Calculated properties

Calculations on mercury incorporated on the indium sublattice in ordered In0.2Ga0.2Al0.6N (space group R3m) (1 in 4) with PBE (remark: doubtful) yield a net spin moment of the cell of 1 μB. Calculations on a neutral interstitial fluorine atom in ordered Sn0.75Ge0.25O2 (space group Pmmm) (24-atom cell) with PBEsol yield a net spin moment of the cell of 1 μB and a largest spin moment on one atom of 0.567 μB. With PBEsol, we obtain for the neutral magnesium vacancy (site 2 of 2) in ordered MgGe0.5Si0.5O3 (space group R3) (40-atom cell) a net spin moment of the cell of 2 μB and a largest spin moment on one atom of 0.241 μB. Calculations on Sb substituting for Ge (10-fold site) in MgAu2TiGe2 (space group R3m) (1 in 8) with PBEsol (remark: doubtful) yield a net spin moment of the cell of 0.272 μB and a largest spin moment on one atom of 0.067 μB. With r2SCAN+rVV10, we obtain for the neutral barium vacancy in double perovskite barium magnesium tungstate (space group Fm-3m) (30-atom cell) a net spin moment of the cell of 2 μB and a largest spin moment on one atom of 0.206 μB. With PBEsol, we obtain for ruthenium incorporated on the rhodium sublattice in MgRh2O4 (space group I41/amd) (1 in 8) a net spin moment of the cell of 0.999 μB and a largest spin moment on one atom of 0.741 μB. Calculations on Pt substituting for Sc in ScFeO3 (space group R32) (1 in 8) with PBE (remark: not the ground state) yield a net spin moment of the cell of 39 μB and a largest spin moment on one atom of 4.001 μB. With PBEsol, we obtain for boron incorporated on the germanium sublattice in beta-trigermanium tetranitride (space group P63/m) (1 in 12) (remark: doubtful) a net spin moment of the cell of 0.307 μB and a largest spin moment on one atom of 0.093 μB. With LDA, we obtain for the neutral indium vacancy (site 1 of 3) in ordered In0.5Al0.5N (space group P3m1) (36-atom cell) (remark: doubtful: the moment doesn't fit the electron count, so bands are partly filled on this k-mesh) a net spin moment of the cell of 2.703 μB and a largest spin moment on one atom of 0.870 μB. Calculations on lanthanum incorporated on the barium sublattice in barium calcium tungsten oxide (space group I4/m) (1 in 6) with r2SCAN (remark: doubtful) yield a net spin moment of the cell of 0.346 μB and a largest spin moment on one atom of 0.147 μB. Calculations on a neutral S-on-In antisite (next to 1 In, 1 Se and 2 Te) in In2Ga2S2TeSe (space group P31m) (24-atom cell) with PBE+D3(BJ) (remark: doubtful) yield a net spin moment of the cell of 0.205 μB and a largest spin moment on one atom of 0.058 μB. With r2SCAN+D4, we obtain for the neutral gallium vacancy (site 2 of 3) in In3Ga3As5Sb (space group P3m1) (36-atom cell) (remark: doubtful: the moment doesn't fit the electron count, so bands are partly filled on this k-mesh) a net spin moment of the cell of 0.771 μB and a largest spin moment on one atom of 0.049 μB. Calculations on Sn substituting for Cr in Cr2O3 (space group R-3c) (1 in 16) with PBEsol (remark: doubtful: the moment doesn't fit the electron count, so bands are partly filled on this k-mesh) yield a net spin moment of the cell of 2.962 μB and a largest spin moment on one atom of 2.210 μB. Calculations on calcium incorporated on the potassium sublattice in KMgP (space group Cmme) (under -4.5% of biaxial strain in the (110) plane (on the ordered crystal's own axes), 1 in 8) with PBEsol (remark: doubtful) yield a net spin moment of the cell of 0.259 μB and a largest spin moment on one atom of 0.025 μB. With SCAN, we obtain for the neutral germanium vacancy (site 2 of 2) in ordered Ge0.75Si0.25O2 (space group C2/m) (36-atom cell) a net spin moment of the cell of 3.998 μB and a largest spin moment on one atom of 0.566 μB. With PBE, we obtain for the neutral cadmium vacancy (next to 4 Se) in Cd3SSe2 (space group I-4m2) (30-atom cell) (remark: doubtful: the moment doesn't fit the electron count, so bands are partly filled on this k-mesh) a net spin moment of the cell of 1.25 μB and a largest spin moment on one atom of 0.226 μB. With revPBE, we obtain for a neutral interstitial hydrogen atom in TaSbO5 (space group Pm) (28-atom cell) a net spin moment of the cell of 1 μB and a largest spin moment on one atom of 0.877 μB. Calculations on nitrogen incorporated on the oxygen sublattice (6-fold site) in Na3BiO4 (space group Cmmm) (under -0.8% of biaxial strain in the (001) plane (on the ordered crystal's own axes), 6.25% N) with PBEsol yield a net spin moment of the cell of 1 μB and a largest spin moment on one atom of 0.666 μB. With PW91, we obtain for the neutral cadmium vacancy in ordered Mg0.5Cd0.25Zn0.25O (space group P3m1) (32-atom cell) a net spin moment of the cell of 2 μB and a largest spin moment on one atom of 0.369 μB. With LDA, we obtain for Bi substituting for Se in HfSSe (space group P3m1) (11.1% Bi) (remark: doubtful) a net spin moment of the cell of 0.009 μB and a largest spin moment on one atom of 0.004 μB. With PBEsol, we obtain for the neutral arsenic vacancy in CuAu-I ordered In0.5Ga0.5As (32-atom cell) (remark: doubtful) a net spin moment of the cell of 0.402 μB and a largest spin moment on one atom of 0.028 μB. With HSEsol, we obtain for Te substituting for As in B6As (space group R-3m) (1 in 4) (remark: doubtful) a net spin moment of the cell of 0.000 μB and a largest spin moment on one atom of 0.000 μB. With SCAN, we obtain for selenium incorporated on the iodine sublattice in Ba2OI2 (space group Ibam) (25% Se) a net spin moment of the cell of 1 μB and a largest spin moment on one atom of 0.469 μB. With r2SCAN, we obtain for manganese incorporated on the aluminum sublattice (site 1 of 2) in InGa3Al2N6 (space group Cm) (25% Mn) a net spin moment of the cell of 4 μB and a largest spin moment on one atom of 3.235 μB.